DFT results

Task: estimate the r²SCAN result for the potassium thallium oxide KTlO₂ (#164).
Answer: calculated smallest direct gap 1.392 eV

Task: estimate the r²SCAN result for Rb2AuH5 (I4mm) (+2.4% biaxial strain in the (001) plane).
Answer: calculated smallest direct gap 1.961 eV

Task: estimate the HSE06+D3(BJ) result for TiSn₃S₃Se₅ (#156) (+1.6% [11̄00] uniaxial strain, lateral dimensions fixed) (remark: doubtful: the cells may differ in a second way, such as a distortion that only some of them made, so their differences needn't come from the stated change).
Answer: calculated smallest direct gap 1.141 eV

Q: What does HISS give for HgIn₄As₄Se (#160) (constrained to the HgIn₄As₄S lattice)?
A: The calculated smallest direct gap is 0.796 eV.